Simulation summary

[RPBE//rev-vdW-DF2] Al(N(CH3)2)Cl(ad) dissociation to Al(N(CH3)2)(ad) + Cl(ad) over Al3Sc(111) (Al/Sc termination) (remark: this method puts whole depositions too far uphill): ΔrE for separately adsorbed species = 0.06 eV
[r2SCAN+rVV10] glassy ZrO2, reaction Zr-O + H2O → Zr-OH + H-O of one molecule with one Zr-O bond, attack on Zr bonded to 7 O, cleaving one typical 2.05 Å bond to O that links 3 Zr, at 98° and 140° to that bond (remark: this method missed its lab check on reaction energies; a learned potential made the glass; other bonds change too; the search is unsure in glasses with a metal; the attacked bond doesn't fully break): net reaction energy E_rxn (reference: molecule in vacuum and empty glass matrix, negative values favorable) = 0.10 eV
[PBE0-D3(BJ) on r2SCAN+rVV10 geometries] Si27C18O45H54 model of organosilicate glass (SiCOH) with a methyl-to-silicon ratio of 2:3, reaction Si-O + H2S → Si-SH + H-O of one molecule with one Si-O bond, single site chosen for low product energy, bond length: 1.64 Å, attacked Si coordination: 3 O + 1 C, leaving O coordination: 2 Si, bond angle at that O: 134° (remark: the same calculation in r2SCAN+rVV10 missed its lab check on reaction energies; the glass is a bond-switching model; includes a lasting rearrangement of the glass): net reaction energy E_rxn (reference: molecule in vacuum and empty glass matrix, negative values favorable) = 0.09 eV
[HSE06-D3(BJ)//r2SCAN+rVV10] H/Si(110) surface, H-covered everywhere but the reaction site, reaction SnCl2(g) → SnCl2* (addition to dangling bonds; the Sn atom bridges the two sites) at two bonded surface atoms (bare Si and bare Si), 1.25 nm² surface cell (remark: not checked against measurements): energy change on going from the separated reactants to the product = -1.34 eV
[ωB97M-V//r2SCAN+rVV10] hydroxylated monoclinic-phase HfO2(-111) with a terminal OH density of 2.3 nm⁻², a bridging OH density of 2.3 nm⁻² and 2.3 H2O per nm², etch step *Hf + *OH + HI(g) → *Hf-I + H2O(g) (HI turning OH into H2O), 1.31 nm² surface cell (remark: not checked against measurements): E_rxn, isolated reactants to isolated products = -0.57 eV, reaction energy to the adsorbed products, referenced to the separated reactants, excluding desorption = -1.70 eV, E_des of the gaseous product = 1.12 eV
[optB88-vdW//rev-vdW-DF2] TaF5(a) + Si(a) → TaF4(a) + SiF(a) on TaSi2(10-12) (Si-terminated) (remark: this method puts whole depositions too far uphill): ΔrE for separately adsorbed species = -0.44 eV
[optB88-vdW//rev-vdW-DF2] scission of surface-bound COH into surface-bound OH and a carbon adatom on Pt(111) (remark: not checked against measurements): ΔrE for separately adsorbed species = 1.31 eV
[r2SCAN+rVV10] bare (0001) face of ruthenium, reaction Ru(EtCp)(dmpd) → C14H19Ru* + H* (by C-H scission; Ru(EtCp)(dmpd) = (2,4-dimethylpentadienyl)(ethylcyclopentadienyl)ruthenium) at a full inhibitor layer of 3-hexyne (bound by hexyne → C6H9* + ½ H2; 3.2 per nm²), 1.57 nm² supercell (remark: not checked against measurements; a product has no bond to the surface, and might desorb): energy change of reaction from isolated reactants to adsorbed products = 0.57 eV
[r2SCAN on r2SCAN+rVV10 geometries] glassy InGaZnO4, reaction Ga-O + H2 → Ga-H + H-O of one molecule with one Ga-O bond, at a representative 2.01 Å Ga–O bond, attacked Ga coordinated by 5 O, leaving O by 2 Ga and 2 Zn at 89°, 106° and 126° to the bond (remark: the same calculation in r2SCAN+rVV10 missed its lab check on reaction energies; a learned potential made the glass; other bonds change too; the search is unsure in glasses with a metal; reducing the cations instead may be far more favourable): net reaction energy E_rxn (reference: molecule in vacuum and empty glass matrix, negative values favorable) = 1.26 eV
[rev-vdW-DF2] Ti(CH3C(CH2)CH3)F3(ad) → TiF3(ad) + CH3C(CH2)CH3(ad) (γ-TiAl(110) slab, Al termination) (remark: this method puts whole depositions too far uphill): ΔrE for separately adsorbed species = 0.30 eV
[r2SCAN+rVV10] bare (110) face of tungsten, reaction HfCp(NMe2)3 → C11H22HfN3* + H* (by C-H scission; HfCp(NMe2)3 = (cyclopentadienyl)tris(dimethylamido)hafnium) at a full inhibitor layer of bis(dimethylamino)dimethylsilane (bound by SiMe2(NMe2)2 → SiC4H12N* + C2H6N*; 1.3 per nm²), less one molecule per cell,, 1.48 nm² supercell (remark: not checked against measurements): energy change of reaction from isolated reactants to adsorbed products = -2.77 eV
[optB88-vdW//r2SCAN+rVV10] amorphous Si3N4 surface with 4.3 NH2 nm⁻² and 4.3 NH nm⁻², reaction toluidine → C7H8N* + H* (by N-H scission, opening one of the surface's Si-N bonds; toluidine = p-toluidine), 1.16 nm² supercell (remark: not checked against measurements; its edge-sharing tetrahedra may be unusually reactive; one patch of a glass that a learned potential made; the slab has a lower form): energy change of reaction from isolated reactants to adsorbed products = -1.29 eV
[r2SCAN+rVV10//rev-vdW-DF2] surface decomposition of SiClF2* to SiClF* + F* on the Si termination of NiSi2(111) (remark: not checked against measurements): ΔrE for separately adsorbed species = 0.37 eV
[RPBE//rev-vdW-DF2] *Co(CH2CHCH2)(CO) → *Co(CO) + *CH2CHCH2 on CoSi(100) (Co/Si-terminated, Si precoverage 12.8 nm⁻²), surface cell area 1.17 nm² (remark: this method puts whole depositions too far uphill; the surface itself rearranges): ΔrE for separately adsorbed species = -0.44 eV
[rev-vdW-DF2] surface reaction Zn(C2H5)(hfac)(ads) → Zn(C2H5)(ads) + hfac(ads) on Rh(111), hfac: hexafluoroacetylacetonate (remark: this method puts whole depositions too far uphill): ΔrE for separately adsorbed species = 0.10 eV
[rev-vdW-DF2] AlHCl2_ads → AlHCl_ads + Cl_ads on aluminum-terminated theta-phase CuAl2(001) (remark: this method puts whole depositions too far uphill): ΔrE for separately adsorbed species = 0.06 eV
[optB88-vdW//rev-vdW-DF2] the reaction CHOH* → HCO* + H* on Ni-terminated δ-Ni2Si(100) (axes b < a < c) (remark: not checked against measurements): ΔrE for separately adsorbed species = -0.41 eV
[RPBE//r2SCAN+rVV10] hydroxylated bixbyite In2O3(111), with 3.4 bridging OH per nm², reaction O-H* + MoO2Cl2 → O-MoO2Cl* + HCl (first ligand exchange), 1.78 nm² cell (remark: not checked against measurements): energy of reaction between isolated reactants and isolated products = -0.28 eV, energy change from the separated reactants to the separated products, at the energetically preferred site found = -0.26 eV, reaction energy to the adsorbed product state, referenced to the separated reactants, before desorption = -0.11 eV, product desorption energy = -0.18 eV
[rev-vdW-DF2] loss of the CF3C(O)CC(CF3)O ligand from Cu(CF3C(O)CC(CF3)O)* to the Cu(111) surface, leaving Cu* (remark: this method puts whole depositions too far uphill): ΔrE for separately adsorbed species = 0.17 eV
[optB88-vdW//rev-vdW-DF2] elementary step HN(CH3)2* → N(CH3)2* + H* on the Si-terminated (011) surface of IrSi (axes b < a < c) (remark: not checked against measurements): ΔrE for separately adsorbed species = 0.21 eV
[rev-vdW-DF2] elementary step SiHI2* → SiHI* + I* on the Si-terminated (011) surface of PtSi (axes b < a < c) (remark: not checked against measurements): ΔrE for separately adsorbed species = -0.43 eV
[optB88-vdW//rev-vdW-DF2] CH3N(a) → CH3(a) + N(a) on the Co(0001) facet (remark: not checked against measurements): ΔrE for separately adsorbed species = 0.20 eV
[r2SCAN+rVV10//rev-vdW-DF2] the reaction CH3CH(CH3)N* → CH3C(CH3)N* + H* on Al/Ni-terminated NiAl(110) (remark: not checked against measurements): ΔrE for separately adsorbed species = 0.15 eV
[optB88-vdW//rev-vdW-DF2] cleavage of hydrogen from surface-bound CHCHCHCH, with CHCHCHC and H both staying adsorbed, on C54-TiSi2(111) terminated by silicon (remark: not checked against measurements; the surface itself rearranges): ΔrE for separately adsorbed species = 0.13 eV
[HSE06-D3(BJ)//r2SCAN+rVV10] a-SiO2 with a surface OH coverage of 4.1 per nm², reaction O-H* + AlMe2(OiPr) → O-AlMe(OiPr)* + CH4 (AlMe2(OiPr) = isopropoxodimethylaluminium) at a full inhibitor layer of acetic acid (bound by AcOH + OH* → C2H3O2* + H2O; 3.4 per nm²), 1.45 nm² supercell (remark: not checked against measurements; one patch of a glass that a learned potential made; the separated products may be too high; the slab has a lower form): ΔE, separated reactants → separated products = -2.34 eV
[optB88-vdW//rev-vdW-DF2] the reaction AlH(N(CH3)2)* → Al(N(CH3)2)* + H* on Al/Ir-terminated IrAl(110) (remark: this method puts whole depositions too far uphill; a bond is so stretched that an adsorbate may be little more than its pieces): ΔrE for separately adsorbed species = -0.12 eV
[HSE06-D3(BJ)//r2SCAN+rVV10] Cu2O(100) with 5.6 bridging OH per nm² (a model of copper's native oxide), reaction C3H9OSi* + H2O → C3H10OSi + OH* at a full inhibitor layer of (dimethylamino)trimethylsilane (bound by SiMe3(NMe2) + H* → SiC3H9* + C2H7N; 2.8 per nm²), 1.43 nm² cell (remark: r2SCAN+rVV10 missed its lab check on layers' densities and losses; the gaseous product is hardly bound there): energy change of reaction from isolated reactants to adsorbed products = 0.82 eV
[r2SCAN+rVV10] bare (110) face of molybdenum, reaction InMe3 → InMe2* + Me* (InMe3 = trimethylindium) at a full inhibitor layer of butanethiol (bound by BuSH → C4H9S* + ½ H2; 5.9 per nm²), less one molecule per cell,, 1.54 nm² supercell (remark: not checked against measurements; other bonds change too; the inhibitors move aside, over an unknown barrier): energy change of reaction from isolated reactants to adsorbed products = -1.44 eV
[r2SCAN+rVV10//rev-vdW-DF2] Ta(CO)3(ads) → Ta(CO)2(ads) + CO(ads) on Al3Ta(110) with Al termination (remark: this method puts whole depositions too far uphill): ΔrE for separately adsorbed species = 1.07 eV
[RPBE//rev-vdW-DF2] surface decomposition of MoOI3* to MoOI2* + I* on the Si termination of tetragonal-phase MoSi2(112) (remark: this method puts whole depositions too far uphill): ΔrE for separately adsorbed species = -0.67 eV
[r2SCAN+rVV10] amorphous WO3 with 4.1 OH per nm² (a model of tungsten's native oxide), reaction O-H* + Hf(NO3)4 → O-Hf(NO3)3* + HNO3, 1.46 nm² cell (remark: not checked against measurements; one patch of a glass that a learned potential made; the path is probably at a poor site): energy change of reaction from isolated reactants to adsorbed products = -1.25 eV, ΔE, separated reactants → separated products = -0.96 eV, by-product desorption energy = 0.28 eV
[r2SCAN+rVV10//rev-vdW-DF2] bond scission in CH3NC(CH2)NCH3* giving CH3NCNCH3* and CH2* on the Si-terminated (111) facet of CoSi2 bearing 16.1 Si adatoms per nm², surface cell area 1.12 nm² (remark: not checked against measurements): ΔrE for separately adsorbed species = 1.18 eV